1. reaction VOF2(g) → VF2(g) + O(g): CCSD(T)//ωB97X-D3(BJ) (remark: not checked against measurements; some of this molecule's thresholds have a large triples correction) D_0 6.11 eV
2. gas-phase dissociation SH(OMe) → SH + OCH3: PBE0-D3(BJ)//ωB97X-D3(BJ) (remark: not checked against measurements) D_0 2.39 eV
3. gas-phase dissociation ZnMe2(NHMe2) → ZnMe2 + HNMe2: PBE0-D3(BJ)//ωB97X-D3(BJ) (remark: not checked against measurements) D_0 0.38 eV
4. unimolecular gas-phase decomposition of BH(OH) to BH + OH: r²SCAN-D4//ωB97X-D3(BJ) (remark: not checked against measurements) D_0 5.97 eV
5. the gas-phase dissociation InBr2 → InBr + Br: PBE0-D3(BJ)//ωB97X-D3(BJ) (remark: not checked against measurements) D_0 1.54 eV
6. the gas-phase dissociation SiCl3(dmp) → SiCl3 + dmp, dmp: 3-dimethylaminopropyl: PBE0-D3(BJ)//ωB97X-D3(BJ) (remark: not checked against measurements) D_0 3.78 eV
7. reaction CH2Br2(g) → CHBr2(g) + H(g): ωB97M-V//ωB97X-D3(BJ) (remark: not checked against measurements) D_0 4.13 eV
8. unimolecular gas-phase decomposition of PtCl(CO) to PtCl + CO: CCSD(T)//ωB97X-D3(BJ) (remark: not checked against measurements) D_0 2.58 eV
9. reaction FeH(CO)4(g) → Fe(CO)4(g) + H(g): PBE0-D3(BJ)//ωB97X-D3(BJ) (remark: not checked against measurements; a ground state's spin is unsure) D_0 2.46 eV
10. gas-phase dissociation Si(nPr)Cl2 → SiCl2 + nPr: ωB97M-V//ωB97X-D3(BJ) (remark: not checked against measurements) D_0 1.78 eV
11. unimolecular gas-phase decomposition of TaCl4(NSi2H6) to TaCl4 + NSi2H6: r²SCAN-D4//ωB97X-D3(BJ) (remark: not checked against measurements) D_0 3.77 eV
12. reaction RuCl3(g) → RuCl2(g) + Cl(g): PBE0-D3(BJ)//ωB97X-D3(BJ) (remark: not checked against measurements) D_0 2.44 eV
13. unimolecular gas-phase decomposition of Cu(CO)3 to Cu(CO)2 + CO: B2GP-PLYP-D3(BJ)//ωB97X-D3(BJ) (remark: not checked against measurements) D_0 1.06 eV
14. gas-phase dissociation SiMeF → SiMe + F: PBE0-D3(BJ)//ωB97X-D3(BJ) (remark: not checked against measurements) D_0 6.10 eV
15. F atom loss from gas-phase CF3CH=CHF to form CHFCHCF2, parent molecule: (E)-1,3,3,3-tetrafluoropropene: PBE0-D3(BJ)//ωB97X-D3(BJ) (remark: not checked against measurements) D_0 4.73 eV
16. gas-phase dissociation SiCl2(thf) → SiCl2 + THF, thf: tetrahydrofuran: r²SCAN-D4//ωB97X-D3(BJ) (remark: not checked against measurements) D_0 0.82 eV